{"formula": "zinc blende GeSi", "case": "sodium replacing silicon (Na_Si), ordered model, neutral, 1 unpaired electron", "xc": "HSE06 hybrid DFT", "remark": "rough, as its spin state depends on the k-points; rough, as an atom is too loosely held to be harmonic", "on-site force constant of Na along the softest direction [eV/Å²]": 2.1, "on-site IFC of Na (intermediate axis) [eV/Å²]": 2.6, "Na self-force constant along the stiffest principal axis [eV/Å²]": 5.1}